DFT results

Task: estimate the DFT (PBE) result for hexagonal YAlO3 (+1.5% biaxial strain in the (11-20) plane).
Answer: E(ε) − E(0) 4.334 meV/atom and half-trace of the in-plane stress tensor (compression negative) 4.026 GPa

Task: estimate the WC result for a sheet of WSe2.
Answer: calculated lowest direct bandgap 1.547 eV